NaTl-type LiZn, r2SCAN-optimized geometry; PBEsol + Boltzmann transport with a constant mean free path (remark: the same calculation in r2SCAN missed its lab check); 1/(e·abs(mean R_H)) at 295 K 12.3 ×10²² cm⁻³; Hall mobility per nanometre of carrier mean free path (T = 295 K) 0.595 cm2/V·s